Computed values

formula & space group & system & functional & remark & share of the equilibrium shape on {001} [%] \\
\hline
Zn2SnSiP4 & I-4 & - & r2SCAN+rVV10 & - & 2.2 \\
Cu2CdGeTe4 & I-4 & face: (0 0 1) & r2SCAN+rVV10 & - & 0.0 \\
Nb4VNi4P4 & I4/m & - & r2SCAN & - & 2.3 \\
CuTa2O6 & P42/mnm & - & r2SCAN & - & 0.1 \\
Al2GeS & I-42d & - & r2SCAN+rVV10 & - & 4 \\
CuHg2BTe4 & I-4 & - & r2SCAN+rVV10 & - & 0.0 \\
Li4TaO5 & I4/m & - & r2SCAN & with most of the surface rearranged & 0.0 \\
CsO2 & C2/m & - & r2SCAN & - & 0.0 \\